{"compound": "elementary step AlH3(N(CH3)3)(ads) → AlH3(ads) + N(CH3)3(ads) on Mo(110) bearing an O precoverage of 10.7 nm⁻²", "system": "cell cross-section 1.12 nm^2", "method": "optB88-vdW//rev-vdW-DF2", "remark": "the same calculation in rev-vdW-DF2 missed its lab check on clean surfaces' barriers; the layer rearranges into a higher form than its reference, and a lower one may exist; an adsorbed state may be short-lived; it may split as it lands; the layer has a lower arrangement that the search missed; only an estimate, as no saddle converged; further bonds break past the saddle", "activation energy from the adsorbed reactant [eV]": 1.17}
{"compound": "m-hafnia", "system": "nickel interstitial defect, net magnetization 0 μB (q = 0), 1 μB (q = -1)", "method": "HSE06 hybrid DFT", "remark": "one charge is never the lowest (negative U)", "(0/-1) charge transition level above the VBM [eV]": 5.42, "(0/-1) charge transition level below the CBM [eV]": 0.30}
{"compound": "OH-terminated α-cristobalite SiO2(101) with 4.9 single Si-OH groups per nm²", "system": "band of the bend of CH bonded to two C and Hf (mixed with the C-C stretch of CH bonded to two C and Hf; the 2nd highest in wavenumber of 5 such; 2 modes per cell) at the reacting site after the step O-Hf(C5H5)(NMe2)(OH)* + H2O → O-Hf(C5H5)(OH)2* + HNMe2 (earlier: HfCp(NMe2)3 binds at O-H and loses NMe2 as HNMe2, then H2O replaces the grafted group's NMe2 with OH, releasing HNMe2), supercell cross-section 1.6 nm²", "method": "r2SCAN+rVV10", "remark": "such values missed their lab check in r2SCAN+rVV10; the product may have lower forms", "intensity-weighted mean harmonic frequency [cm^-1]": 1082}
{"compound": "B-doped Σ17(410)[001] symmetric tilt grain boundary in fcc Cu", "system": "preferred segregation site, areal solute density 1/0.79 nm⁻²", "method": "r2SCAN meta-GGA", "distance between the boron solute and its closest copper neighbor [angstrom]": 2.11, "Q_Bader(B solute) [e]": -0.35, "B solute Voronoi volume [Å³]": 8.3}
{"compound": "an Al vacancy near the interface of pseudomorphic Al0.5Ga0.5N on GaN(0001)", "system": "1.6 Å into the Al0.5Ga0.5N from interface 1, the Ga face, (0001), of GaN against Al0.5Ga0.5N, at a site bonded to 4 N", "method": "TASK", "remark": "one site in one model; a metastable level in HSE06; a broken-symmetry spin state; the same calculation in HSE06 missed its lab check", "trap energy ET − EV for the +1/0 transition, with respect to the GaN valence band [eV]": 0.01}
{"compound": "hydroxylated (0001) surface of α-Al2O3 at a bridging OH coverage of 15.3 nm⁻²", "system": "band of the antisymmetric deformation of CH3 bonded to Si (6 modes per cell) at the reacting site before the step O-SiMe3* + AlMe3 → O-AlMe2* + SiMe4 (earlier: SiMe3(NMe2) binds at O-H and loses NMe2 as HNMe2), supercell cross-section 1.4 nm²", "method": "r2SCAN+rVV10", "remark": "not checked against measurements", "IR band intensity per simulation cell (electric field along the surface normal) [km/mol]": 9.6}
{"compound": "β-gallium(III) oxide", "space_group": "C2/m", "system": "complex formed by a vacancy on the oxygen sublattice and substitutional carbon on the oxygen site, O sites with 4 Ga ligands, mean bond length 2.01 Å, and 3 Ga ligands, mean bond length 1.87 Å, net spin moment 0 μB when the charge is +2 and 1 μB when it is +1, metastable geometry at charge +1", "method": "r2SCAN meta-GGA", "remark": "one charge is never the lowest (negative U); one vibration describes it poorly; from an extrapolated curve; such barriers missed their lab check, and real ones can be far lower", "classical electron capture barrier at charge +2 from the configuration coordinate diagram [eV]": 0.49, "Marcus-theory energy barrier to electron capture, initial charge +2 [eV]": 0.24}
{"compound": "Ta2N", "space_group": "P-3m1", "system": "free-standing 2.45 nm thick (0001) film, 15 atomic layers, both faces Ta-terminated and cut 1.26 Å above the next N layer, 300 K, current along [11-20]", "method": "r2SCAN meta-GGA", "remark": "not checked against measurements", "conductance per unit width in the ballistic limit (Fermi energy shifted by -0.2 eV) [G₀/nm]": 16.6, "conductance per unit width in the ballistic limit (Fermi energy shifted by -0.1 eV) [G₀/nm]": 16.9, "conductance per unit width in the ballistic limit (Fermi energy shifted by +0.1 eV) [G₀/nm]": 16.4, "conductance per unit width in the ballistic limit (Fermi energy shifted by +0.2 eV) [G₀/nm]": 16.6}
{"compound": "amorphous indium gallium zinc oxide with an atomic ratio of In:Ga:Zn = 3:2:1", "system": "In atom (with a share of the trapped electrons; neighbours O at 2.18, 2.21, 2.23 and 2.32 Å; nearest metal In at 3.19 Å; 1.69 Å from the defect) at an O vacancy (charge 0; the missing O was bonded to 3 In; nearest metals In at 1.7 Å, In at 2.0 Å, In at 2.3 Å, Ga at 3.0 Å and Ga at 3.5 Å)", "method": "r2SCAN ΔSCF", "remark": "not checked against measurements; a learned potential made the glass", "In 3d core-level binding energy shift relative to the In average in the defect-free film [eV]": -0.39}
{"compound": "zinc-blende silicon carbide", "system": "substitutional copper on the carbon site, neutral charge state, spin moment 3 μB, defect density 1×10²⁰ cm⁻³", "method": "HSE06 (partly with r2SCAN force constants) + T-matrix and Boltzmann transport", "remark": "the same calculation in r2SCAN missed its lab check; leaves out scattering by the defect's spin or reorientation; may not be converged in the phonon mesh; from a small supercell, whose images affect the defect strongly", "phonon thermal conductivity at 300 K with the defect's mass mismatch but unchanged force constants [W/(m K)]": 264, "LTC at 300 K with the defect modelled solely by changes in interatomic force constants [W/(m K)]": 262}
{"compound": "β-Si3N4(0001) with NH2 and NH coverages of 6.0 and 6.0 nm⁻²", "system": "band of the Si-C stretch of CH3 bonded to Si (mixed with the symmetric Si-N stretch of NH bonded to two Si; one mode per cell) at the reacting site after the step N-H* + SiMe3Cl → N-SiMe3* + HCl, supercell cross-section 1.5 nm²", "method": "r2SCAN+rVV10", "remark": "the product may have lower forms", "mean length of the bonds involved in the stretch [angstrom]": 1.872, "Cartesian IFC between the bonded atoms in the bond direction [eV/Å²]": 14.4}
{"compound": "interstitial O near the interfaces of SiO2 on 4H-SiC(0001) and (000-1)", "system": "2.2 Å into the 4H-SiC from interface 2, the C face, (000-1), of 4H-SiC against SiO2, bonded to 3 Si at charge +2, bonded to 1 C + 2 Si at charge -2, Fermi level at the VBM of 4H-SiC, against O2 molecules", "method": "r2SCAN meta-GGA", "remark": "one site in one model; includes a wider rearrangement of the stack; the defect moves or rebonds away from this site; its depth differs with its charge; not checked against measurements", "defect formation energy E_f for q = +2 [eV]": -2.17}